{"formula": "hydroxylated m-HfO2(-111) with 2.3 terminal and 2.3 bridging OH per nm²", "case": "reaction O-H* + O-SiH2(NEt2)* → (O)2SiH2* + HNEt2 (later ligand exchange; following O-H* + SiH2(NEt2)2 → O-SiH2(NEt2)* + HNEt2; the grafted Si is bonded to one O of the surface), 1.31 nm² cell", "xc": "rev-vdW-DF2//r2SCAN+rVV10", "remark": "r2SCAN+rVV10 missed its lab check on barriers; other bonds change too; the path ends above the lowest product, and the step's own rise may be far lower", "maximum rise in energy from any state to a later one on the full reaction and desorption profile [eV]": 1.15}
{"formula": "alpha-cristobalite SiO2 (101) surface, single silanol coverage 4.9 /nm²", "case": "reaction O-AlMeCl* + H2O + H2O → O-AlCl(OH)* + CH4 + H2O (co-reactant's ligand exchange; following O-H* + AlMe2Cl → O-AlMeCl* + CH4; the grafted Al is bonded to one O and one OH of the surface), 1.63 nm² cell", "xc": "HSE06-D3(BJ)//r2SCAN+rVV10", "remark": "r2SCAN+rVV10 missed its lab check on barriers; the path ends above the lowest product, and the step's own rise may be far lower", "maximum uphill energy along the full pathway through desorption, from any state to any later one [eV]": 1.71}
{"formula": "carbon in-diffusion at Ru(10-11)", "case": "1.5 C atoms/nm², from its most stable site on the surface to that up to 2.15 Å deep", "xc": "BEEF-vdW on rescaled rev-vdW-DF2 geometries", "remark": "the same calculation in rev-vdW-DF2 missed its lab check", "effective barrier for the overall process, ZPE not included [eV]": 1.58}
{"formula": "outward diffusion of N at the Sc-terminated ScSi(010) surface", "case": "axes c < a < b, 1.7 N atoms/nm², from its most stable site up to 2.15 Å deep to that on the surface", "xc": "RPBE on rescaled rev-vdW-DF2 geometries", "remark": "not checked against measurements", "effective barrier for the overall process, ZPE not included [eV]": 1.18}
{"formula": "silicon in-diffusion at Rh(110)", "case": "1.6 Si atoms/nm², from its most stable site on the surface to that 2.15 to 4.3 Å deep", "xc": "r2SCAN+rVV10 on rescaled rev-vdW-DF2 geometries", "remark": "not checked against measurements; a whole plane shifted sideways, so it may depend on the slab's size; the saddle leads to a state with a displaced host atom", "effective barrier for the overall process, ZPE not included [eV]": 4.16}